Simulation summary

According to DFT-HSE06, Ga5Se7 (No. 148) has a calculated band gap of 0.00 eV.

According to DFT-r2SCAN, HfSn4O10 (No. 51) has a modulus of rigidity of 100 GPa and a Young's modulus E of 259 GPa.

According to DFT-r2SCAN, the (211) face of NiGa2 (No. 229) (spin-unpolarized) has a surface energy of 1.14 J/m^2.

According to DFT-r2SCAN, La2Ni5P5 (No. 139) has a calculated band gap of 0.00 eV.

At the DFT-r2SCAN level, Ta2N3 (Cmcm) shows a formation energy per atom of -1.19 eV/atom.

According to DFT-HSE06, In3AsSe3 (Pmm2) has a calculated band gap of 1.01 eV.

At the DFT-HSE06 level, LaCuSe2 (No. 14) shows a calculated band gap of 1.72 eV.

At the DFT-PBEsol level, NiThO (No. 63) shows a B0 of 122 GPa.

At the DFT-r2SCAN level, MnCo5Pt4 (C2) shows a B0 of 209 GPa.

According to a learned potential, on slabs that it relaxed and DFT didn't, CsHf6Zr3N12 (P31m) has a ⟨γ⟩_Wulff (MLIP-relaxed slabs, not DFT-relaxed) of 0.69 J/m^2, a percentage area of the dominant form in the equilibrium habit, from slabs optimised with a machine-learned interatomic potential and not DFT of 73 %, a Wulff shape flatness (MLIP-relaxed slabs, no DFT relaxation) of 5.03, a Wulff shape elongation (MLIP-relaxed slabs, no DFT relaxation) of 1 and a sphericity Ψ of the Wulff construction from slabs optimized with a machine-learned interatomic potential and not with DFT of 0.59.

According to r²SCAN+U+rVV10, Ni4MnRe4As2TeO28 (No. 149) has a formation energy per atom of -1.56 eV/atom.

At the DFT-r2SCAN level, the (001) surface of Sn2(AsO4)(PO4)(OH)2·2H2O (P1) shows a surface energy of 0.37 J/m^2.

At the DFT-r2SCAN level, the (100) face of Sr2Si3O8 (No. 14) shows a surface energy of 0.67 J/m^2.

At the the study of doping limits (r²SCAN, against HSE06's band edges) level, ordered Mg0.25Zn0.75O (No. 31) shows a p-type Fermi-level pinning energy above the valence-band maximum of 0.21 eV and a depth of the n-type pinning level below the bottom of the conduction band of -1.44 eV.

According to r²SCAN+rVV10, K3Ga7Ge3 (No. 129) has a total magnetic moment per atom of 0.00 μB/atom.

According to r²SCAN+rVV10, ordered KTe0.5Se1.5 (No. 198) has a B0 of 13 GPa.

At the DFT-r2SCAN level, BaSc8As4Se6 (P2/m) shows a formation energy per atom of -1.84 eV/atom.

According to DFT-r2SCAN, thallium(I) metaborate (No. 2) has a ρ_calc of 6.06 g/cc, a signed distance to the hull of all other phases (positive above) of 33 meV/atom and a cohesive energy of 5.43 eV/atom.

At the DFT-r2SCAN level, Ti4IrPt3Ge4 (No. 215) shows a B0 of 170 GPa.

According to DFT-r2SCAN, the (111) face of Y2NiIr (No. 225) has a CH4 adsorption energy ΔE_ads in the molecular state from r2SCAN of -0.21 eV.

According to DFT-r2SCAN, GeWO4 (No. 14) has a total magnetic moment per atom of 0.00 μB/atom.

At the NEVPT2 level, inverse spinel MgGa2O4 (Imma) shows a d–d excitation energy to the ³T_2(F) state of nickel(II) of 1.24 eV, a Ni²⁺ ³A_2 → ³T_1(F) transition energy of 2.09 eV and a Ni²⁺ ³A_2 → ³T_1(P) transition energy of 3.64 eV.

At the DFT-r2SCAN level, Ba2MgO2Cl2 (No. 139) shows a formation energy per atom of -2.89 eV/atom.

At the DFT-HSE06 level, LiMgCd2BeInS6 (No. 10) shows a calculated minimum direct band gap of 2.89 eV and a calculated SOC-corrected band gap of 2.86 eV.